First-principles data

transition-state theory on PBEsol gives a single Ru adatom at a type-A step edge (square microfacet) of Ru(0001) with every third edge atom replaced by Sb (remark: the same calculation in r2SCAN+rVV10 missed its lab check on barriers; the adatom is metastable, as it's lower once it enters or rearranges the surface; functionals disagree on its spin; the added element's arrangement is assumed; the prefactor is assumed, and may be tenfold off) a per-path rate constant for interlayer exchange down the step at 25 °C of 130000 s⁻¹, a per-path rate constant for interlayer exchange down the step at 100 °C of 3.9e+06 s⁻¹, a per-path rate constant for interlayer exchange down the step at 250 °C of 1.9e+08 s⁻¹ and a per-path rate constant for interlayer exchange down the step at 400 °C of 1.7e+09 s⁻¹.
transition-state theory on PBEsol with r²SCAN+rVV10's prefactor gives a single zirconium adatom at an A-type step, with its square microfacet, on Os(0001) (remark: the same calculation in r2SCAN+rVV10 missed its lab check on barriers; the prefactor is assumed, and may be tenfold off) a per-path rate constant for interlayer exchange down the step at 25 °C of 9e-06 s⁻¹, a per-path rate constant for interlayer exchange down the step at 100 °C of 0.029 s⁻¹, a per-path rate constant for interlayer exchange down the step at 250 °C of 290 s⁻¹ and a per-path rate constant for interlayer exchange down the step at 400 °C of 48000 s⁻¹.